Ag2AlBSe4 in I-4, (100) surface, 14.4 Å film
functional: mBEEF
CBM depth below vacuum: 4.9 eV

ZrTaO4 in P21/c, (001) surface, 10.5 Å film
functional: r2SCAN-L
CBM depth below vacuum: 3.6 eV